With r²SCAN, we obtain for Sc2B3C3 (space group P63/mcm) a density of 3.48 g/cm³, an energy above competing phases of 97 meV/atom, a cohesive energy of 6.70 eV/atom and a states at Fermi level of 0.27 per eV per atom.
Calculations on K2La5In2Te6 (space group P63mc, #186) with r²SCAN+rVV10 yield a density of 5.55 g/cm³, an energy above competing phases of 13 meV/atom, a cohesive energy of 4.45 eV/atom and a states at Fermi level of 0.23 per eV per atom.